Computed values

Q: What does PBEsol give for a neutral Nb-on-Co antisite in TiNbCo4 [F-43m] (24-atom cell)?
A: The electronic density of states near the Fermi level (within about 0.4 eV) is 1.342 states/eV per atom.

Task: estimate the PBE result for tantalum tungsten nitride (TaWN2) [No. 25] ((010) biaxial strain ε = +1% (a {11-20} plane of the underlying hexagonal structure)).
Answer: electronic density of states near the Fermi level (within about 0.4 eV) 0.409 states/eV per atom

Q: What does PBEsol give for Ba8Bi2AsP [No. 38]?
A: The electronic density of states near the Fermi level (within about 0.4 eV) is 0.619 states/eV per atom.

Task: estimate the PBE result for Sr4Sn2BiSbP4 [No. 107].
Answer: electronic density of states near the Fermi level (within about 0.4 eV) 0.278 states/eV per atom, VRH shear modulus G 21.97 GPa, VRH Young's modulus 56.18 GPa, Γ-point frequency of the computational cell's topmost phonon branch 333.9 cm-1 and Sr2SnBiP2–Sr2SnSbP2 mixing energy (P4mm endmembers as reference) 0.433 meV per atom

Task: estimate the LDA (VWN) result for magnesium aluminum boride (MgAl3B8) [No. 191] (remark: doubtful).
Answer: electronic density of states near the Fermi level (within about 0.4 eV) 0.109 states/eV per atom

Q: What does GFN1-xTB (tight binding) give for an In_Cd center in lithium cadmium carbide (LiCdC12) [No. 191] (substituted fraction x = 1/4)?
A: The electronic density of states near the Fermi level (within about 0.4 eV) is 0.140 states/eV per atom.

Task: estimate the GFN1-xTB (tight binding) result for diamond-cubic Ge [Fd-3m].
Answer: electronic density of states near the Fermi level (within about 0.4 eV) 0.061 states/eV per atom, VRH shear modulus G 33.55 GPa, VRH Young's modulus 86.70 GPa, elastic stiffness coefficient c11 104.7 GPa, elastic stiffness coefficient c12 51.81 GPa and elastic stiffness coefficient c44 39.35 GPa
In experiments on Ge (Fd-3m), the shear modulus is 54.8 GPa, the Young's modulus is 132 GPa, the C11 is 128.35 GPa (single crystal, 298 K), the C12 is 47.9 GPa (diamond, single crystal) and the C44 is 66.799 GPa (diamond, single crystal, 298 K).

Task: estimate the PBEsol result for intermetallic PdAu [No. 166] (remark: doubtful).
Answer: electronic density of states near the Fermi level (within about 0.4 eV) 0.653 states/eV per atom

Task: estimate the LDA result for Cl substituting for S (next to 3 W) in NbWS4 [P-6m2] (1 in 16).
Answer: electronic density of states near the Fermi level (within about 0.4 eV) 0.372 states/eV per atom

Q: What does PBE give for zirconium titanium silicide (ZrTi3Si8) [No. 21]?
A: The electronic density of states near the Fermi level (within about 0.4 eV) is 0.356 states/eV per atom.

Task: estimate the PBE result for Ti2CO [No. 166].
Answer: electronic density of states near the Fermi level (within about 0.4 eV) 0.400 states/eV per atom

Q: What does rVV10 give for a Fe_i^{0} center in PbO-type iron monotelluride (32 atoms per supercell)?
A: The electronic density of states near the Fermi level (within about 0.4 eV) is 0.753 states/eV per atom, the spin polarisation in the vicinity of the Fermi level is 8.29 %, the total magnetic moment per cell is 35.19 Bohr magnetons and the largest single-site spin moment (m_max) is 2.249 Bohr magnetons.

Task: estimate the r2SCAN+D3(BJ) result for titanium niobium molybdenum silicide (TiNb2MoSi8) [No. 21].
Answer: electronic density of states near the Fermi level (within about 0.4 eV) 0.341 states/eV per atom

Task: estimate the revTPSS result for cobalt nickel silicide (Co3NiSi8) [No. 47].
Answer: electronic density of states near the Fermi level (within about 0.4 eV) 0.251 states/eV per atom

Task: estimate the r2SCAN+D3(BJ) result for lanthanum palladium germanide (LaPd2Ge2) [No. 139].
Answer: electronic density of states near the Fermi level (within about 0.4 eV) 0.535 states/eV per atom

Q: What does PBE give for intermetallic Ta3Fe [No. 225]?
A: The electronic density of states near the Fermi level (within about 0.4 eV) is 0.789 states/eV per atom.

Q: What does optB88-vdW give for lanthanum indium germanide (La3In4Ge) [No. 140]?
A: The electronic density of states near the Fermi level (within about 0.4 eV) is 0.661 states/eV per atom.

Q: What does PBE give for PdNi3Ge2Si2 [No. 6]?
A: The electronic density of states near the Fermi level (within about 0.4 eV) is 0.316 states/eV per atom.

Q: What does PBE give for an Ir_Pt center (11-fold site) in Pt5SbSi [No. 123] (doped with 5% iridium)?
A: The electronic density of states near the Fermi level (within about 0.4 eV) is 0.371 states/eV per atom.

Q: What does r²SCAN give for niobium tungsten oxide (NbWO4) [No. 187] (remark: doubtful)?
A: The electronic density of states near the Fermi level (within about 0.4 eV) is 0.326 states/eV per atom.

Task: estimate the LDA result for Si substituting for B (site 1 of 5) in Al3B5As8 [Cm] (20% Si).
Answer: electronic density of states near the Fermi level (within about 0.4 eV) 0.154 states/eV per atom

Q: What does PBE give for In4AsN2Sb [Pmm2]?
A: The electronic density of states near the Fermi level (within about 0.4 eV) is 0.267 states/eV per atom.

Task: estimate the PBEsol result for strontium copper antimonide (SrCuSb) [No. 194].
Answer: electronic density of states near the Fermi level (within about 0.4 eV) 0.136 states/eV per atom

Task: estimate the PBE result for Hf2TaNbTi4O16 [No. 44] (remark: doubtful).
Answer: electronic density of states near the Fermi level (within about 0.4 eV) 0.308 states/eV per atom and spin polarisation in the vicinity of the Fermi level 54.86 %